Simulation summary

With r2SCAN+rVV10, we obtain for the reaction Si2Cl6(g) → SiCl3* + SiCl3* (dissociative adsorption) at two bonded surface atoms (bare Si and bare Si) on Si(110) slab with the remaining surface sites capped by H atoms (simulation box cross-sectional area: 1.25 nm2) a length of the new Si-Si bond in the product (shorter of two) of 2.44 Å and a length of the new Si-Si bond in the product (longer of two) of 2.45 Å.